formula  symmetry  system  method  remark  magnetization M [μ_B/atom]
Fe3GaCu4S8  C2, #5  -  r²SCAN  not the ground state  0.82
MnPdO4  C2/m  sheet, 1 layer  HSE06  not the ground state  0.50
VHfO4(100) surface  Pmmm, #47  7.7 Å thin film  HSE06  -  0.17
Mn3IrSi  P213  -  GAM  -  1.93
Pu2Pt2In  P4/mbm  (100) surface, 11.3 Å film  optB86b-vdW  not the ground state  2.10
CoAlIr4Pt6  Amm2, #38  -  r²SCAN  not the ground state  0.45
TiVWFe7Co2  Cm  -  r²SCAN  doubtful  1.05
FeMnYGe2  I-4m2, #119  -  r²SCAN  -  1.19